gaseous MgCpF; PBE0-D3(BJ); Mg-C internuclear separation (center-ligand): 2.294 angstrom; Mg-F internuclear separation (center-ligand): 1.758 angstrom; intrinsic atomic orbital charge on the central Mg: 1.79 e; net Bader charge on the Mg center: 1.73 e